formula; case; theory; shortest adsorbate-to-substrate Al–Ni bond distance [Å]; shortest bond between an Al atom of the adsorbate and an Al atom of the surface [Å]; shortest adsorbate-to-substrate C–Al bond distance [Å]; shortest adsorbate-to-substrate O–Al bond distance [Å]; shortest adsorbate-to-substrate N–Al bond distance [Å]; longest C-C bond length in the adsorbate [Å]
Al(N(CH3)2)(acac) adsorbed on Al-terminated Ni2Al3(10-11); acac: acetylacetonate; rev-vdW-DF2; 2.48; 2.61; 2.16; 1.91; 2.11; 1.52